Within VASP (PBE), 10 µm of 3C-C, doped to 5e16 cm⁻³ (remark: an upper limit) is found to have a log10 of the tunnelling current at breakdown of -20 A/cm². a 20 µm, 2×10¹⁵ cm⁻³ doped 3C-SiC drift region was studied in VASP (PBE) (remark: an upper limit), where its log10 of the tunnelling current at breakdown equals -20 A/cm².